Computed values

* AgFe2GaTe4 in I-42m: r²SCAN+rVV10 magnitude of CQ(Ga) 5.06 MHz, highest Ga NQR frequency 2.53 MHz, zz component of the Te electric-field-gradient tensor in its principal axis system 20.3 ×10²¹ V/m², EFG asymmetry parameter η at the Te site 0.25
* Cu2CrSiS4 in I-42m: r2SCAN magnitude of CQ(Cr) 9.51 MHz, highest Cr NQR frequency 4.75 MHz, zz component of the Si electric-field-gradient tensor in its principal axis system 0.31 ×10²¹ V/m², EFG asymmetry parameter η at the Si site 0.00, zz component of the S electric-field-gradient tensor in its principal axis system 8.82 ×10²¹ V/m², EFG asymmetry parameter η at the S site 0.10
* MoPt2-type Ni2Cr in Immm, #71: r2SCAN magnitude of CQ(Ni) 5.61 MHz, highest Ni NQR frequency 3.06 MHz
* tetragonal U2KCsO7 in P4/mmm, #123: r2SCAN magnitude of CQ(K) 0.806 MHz, highest K NQR frequency 0.403 MHz, zz component of the U electric-field-gradient tensor in its principal axis system 30.8 ×10²¹ V/m², EFG asymmetry parameter η at the U site 0.00
* tetragonal AlPt4Ca2Ge3 in P-4m2, #115: r2SCAN magnitude of CQ(Al) 5.06 MHz, highest Al NQR frequency 1.52 MHz
* monoclinic CaKBO3 in C2/m, #12: r2SCAN magnitude of CQ(B) 2.60 MHz, highest B NQR frequency 1.30 MHz
* triclinic C13H12Br2N4OZn in P-1, #2: r²SCAN+rVV10 magnitude of CQ(O) 6.92 MHz, highest O NQR frequency 1.90 MHz
* La2Mg in I4/mmm: r2SCAN magnitude of CQ(Mg) 1.16 MHz, highest Mg NQR frequency 0.348 MHz